Computed values

## CsTl2NbTe2Se2 in Fmm2
SOGGA11-X results
remark: doubtful: it includes the strain energy of another functional's geometry
enthalpy of mixing ΔH_mix from the I-42m end members CsTl2NbTe4 and CsTl2NbSe4: -10.43 meV atom⁻¹

## CsTl2NbTe3Se in Cm
DFT-LDA results
remark: doubtful: it includes the strain energy of another functional's geometry
enthalpy of mixing ΔH_mix from the I-42m end members CsTl2NbTe4 and CsTl2NbSe4: -3.735 meV atom⁻¹